First-principles data

Compound & Space group & Functional & Re(ε) at 633 nm & Imaginary part of the dielectric function at 633 nm \\
\hline
Zn2Pd4MgY & R-3m & r2SCAN meta-GGA & -9.5 & 10 \\
NbHf2Sc3N6 & C2/m & r2SCAN meta-GGA & -8.8 & 4.6 \\
SnPu3C & Pm-3m & r2SCAN meta-GGA & 11 & 19 \\
Zr3Mg5 & P4/mmm & r2SCAN meta-GGA & -29 & 23 \\
Zr5GeBi3 & P6_3/mcm & r2SCAN meta-GGA & -0.54 & 17 \\
Bi2BaO5 & Cmcm & r2SCAN meta-GGA & 1.7 & 0.80 \\
LaRhIrGa2 & P4/nmm & r2SCAN meta-GGA & 2.9 & 20 \\
Pd3PtAg3 & R-3 & r2SCAN meta-GGA & -8.9 & 20 \\
Sn2Mn3Ge & P6/mmm & r2SCAN meta-GGA & -0.07 & 22 \\
AuCo2Ti2 & P4/mbm & r2SCAN meta-GGA & 6.4 & 25 \\
Os2Y2Ge2B & C2/m & r2SCAN meta-GGA & 9.2 & 12 \\
BiIn2SnTe4 & P2/m & r²SCAN+rVV10 & -11 & 39 \\